Computed values

hcp magnesium metal (P63/mmc, No. 194), -3.6% uniaxial deformation along [11-20] / r2SCAN+D3(BJ) (remark: doubtful) / strain-induced change in total energy 6.165 meV/atom